Computed values

Intact adsorbed Ti(OiPr)4 on bare cubic TaN(100), distorted (coverage 0.65 per nm²) was studied in r2SCAN on r2SCAN+rVV10 geometries (remark: the thin slab distorts; the surface is metastable, as it has a lower form), where its Φ (with adsorbate) equals 2.40 eV.